Simulation summary

formula, symmetry, theory, result
Nb2SnB, P63/mmc, r2SCAN, magnetization M 0.0 Bohr magnetons per atom
"SnO, doped with 10^18.8 cm⁻³ Na, grown at 500 °C with anion share 1", -, HSE (33% exact exchange) defect energies in mass action, log₁₀ of the hole density in cm⁻³ 18.68; log10 of the compensating charge density in e/cm³ 13.19; log₁₀(solubility/cm⁻³) 19.22; supersaturation (μ − μ_sat) -0.103 eV
ordered Mg0.2Zn0.8Cl2, R-3m, r²SCAN+rVV10, magnetization M 0.0 Bohr magnetons per atom
"Ru: the Ru(0001) surface with 3 C and 1 O added, structure 6d6e6b", -, PBEsol, energy change from the start 0.05 eV
(111) CaPt surface, Pm-3m, r²SCAN+rVV10, surface energy γ 1.1 J m-2
AgCuAl2Te4, P-4m2, r²SCAN with spin-orbit coupling, r²SCAN-calculated overall uniaxial share of spin polarisation at the conduction band edge 50 %; r2SCAN VBM valley splitting 0.000 meV
Rh2VSn, Fm-3m, r2SCAN, density ρ 10.11 g/cm³; formation energy with respect to competing phases 48 meV atom⁻¹; E_coh per atom 5.14 eV per atom; density of states at the Fermi level 0.40 per eV per atom
lithium zinc orthogermanate (Li2ZnGeO4), I-4, r²SCAN+rVV10, mean atomic volume 11 A^3/atom
+1% strained surface of NC–Si(NH)–NH–Si–Br dimers, -, PBE, destabilization energy from strain and crowding 1.15 eV per dimer; ionisation potential 6.30 eV
"HfN on 2.5 nm HfO2 and 0.5 nm SiO2, oxygen plane with 3 C, contact plane with 2 Ta and 2 W, second plane with 1 C", -, Tsu-Esaki tunnelling with the PBEsol/HSE06 barrier and PBEsol band mass, decimal logarithm of the gate-oxide leakage current density -6.48 A/cm²
CdCl2, R-3m, HSE06+D3, magnetization M 0.0 Bohr magnetons per atom
Hf in siliceous MER zeolite containing 0 Ge, -, PBE-D4, H2O binding strength 83.2 kJ/mol; density ρ 1.89 g/cm³; maximum diameter of a sphere that can diffuse through 2.7 Å